CaMgS2 (Fd-3m) / DFT-r2SCAN / density ρ: 2.63 g/cm³ / E_coh: 4.47 eV/atom